Computed values

Compound, Case, Theory, Remark, "Core-level Cu 2p3/2 binding energy (from the Fermi level, calibrated to one measured line) [eV]", Core-level Cu 2p3/2 binding-energy shift (relative to the substrate's own line) [eV]
uncovered (111) face of copper, "surface Cu atom (bonded to 9 Cu, and to Ge of the adsorbate; level with the adsorbate-free surface's top heavy atom; one of 2 alike) beside reacted GeI4 (split into GeI (on Cu) and 3 × I (on Cu)), surface coverage 1.14 nm⁻²", PBEsol ΔSCF on r2SCAN+rVV10 geometries, "its lab check passed, but had no case like this; other products may be lower", 932.98, 0.17